h-BN [P63/mmc], C on B's site next to Si on B's site, at the measured lattice, charge 0, C1 symmetry, atom: the defect's C, with 3 N as neighbours | r²SCAN | on-site force constant along the stiffest axis (all other atoms fixed): 71.0 eV/Å² | middle eigenvalue of the on-site force-constant matrix with all other atoms held fixed: 58.2 eV/Å² | minimum principal value of the onsite force-constant tensor Φ_ii (all other atoms clamped): 18.7 eV/Å²
cubic BAs, C substituting for As adjacent to the B vacancy, charge -1, C3v symmetry, atom: the defect's C, with 3 B as neighbours | r²SCAN (remark: the ground state's spin is unsure; another spin is lower in r2SCAN) | on-site force constant along the stiffest axis (all other atoms fixed): 23.1 eV/Å² | middle eigenvalue of the on-site force-constant matrix with all other atoms held fixed: 23.1 eV/Å² | minimum principal value of the onsite force-constant tensor Φ_ii (all other atoms clamped): 10.5 eV/Å²
bixbyite In2O3, Si substituting for In adjacent to Si substituting for In, charge +2, C1 symmetry, atom: the defect's Si with the shorter distance to its nearest O, with 4 O as neighbours | r²SCAN (remark: further local modes may be missing) | on-site force constant along the stiffest axis (all other atoms fixed): 34.9 eV/Å² | middle eigenvalue of the on-site force-constant matrix with all other atoms held fixed: 33.9 eV/Å² | minimum principal value of the onsite force-constant tensor Φ_ii (all other atoms clamped): 30.1 eV/Å²
wurtzite GaN, Be substituting for Ga adjacent to Mn substituting for Ga, charge +1, Cs symmetry, atom: the defect's Be, with 3 N as neighbours | r²SCAN | on-site force constant along the stiffest axis (all other atoms fixed): 13.1 eV/Å² | middle eigenvalue of the on-site force-constant matrix with all other atoms held fixed: 12.7 eV/Å² | minimum principal value of the onsite force-constant tensor Φ_ii (all other atoms clamped): 5.19 eV/Å²
2H-WS2 [P63/mmc], N substituting for S adjacent to the S vacancy, 2H polytype, at the measured lattice, charge +1, C3v symmetry, atom: the defect's N, with 3 W as neighbours | r²SCAN | on-site force constant along the stiffest axis (all other atoms fixed): 27.6 eV/Å² | middle eigenvalue of the on-site force-constant matrix with all other atoms held fixed: 27.3 eV/Å² | minimum principal value of the onsite force-constant tensor Φ_ii (all other atoms clamped): 10.6 eV/Å²
cubic C [Fd-3m], substitutional Al adjacent to substitutional N, charge -1, Cs symmetry, atom: the defect's N, with 2 C and 1 Al as neighbours | r²SCAN | on-site force constant along the stiffest axis (all other atoms fixed): 57.5 eV/Å² | middle eigenvalue of the on-site force-constant matrix with all other atoms held fixed: 51.6 eV/Å² | minimum principal value of the onsite force-constant tensor Φ_ii (all other atoms clamped): 23.0 eV/Å²
alpha-Ge, substitutional B adjacent to an interstitial Li atom, at the measured lattice, charge 0, C3v symmetry, atom: the defect's B, with 4 Ge and 1 Li as neighbours | r²SCAN (remark: may depend on the cell's size and k-points) | on-site force constant along the stiffest axis (all other atoms fixed): 12.2 eV/Å² | middle eigenvalue of the on-site force-constant matrix with all other atoms held fixed: 9.06 eV/Å² | minimum principal value of the onsite force-constant tensor Φ_ii (all other atoms clamped): 9.04 eV/Å²
zinc-blende GaAs [F-43m], O on As's site next to O on As's site, charge +2, C2v symmetry, atom: the other of the defect's two O, with 3 Ga as neighbours | r²SCAN | on-site force constant along the stiffest axis (all other atoms fixed): 9.86 eV/Å² | middle eigenvalue of the on-site force-constant matrix with all other atoms held fixed: 8.54 eV/Å² | minimum principal value of the onsite force-constant tensor Φ_ii (all other atoms clamped): 4.16 eV/Å²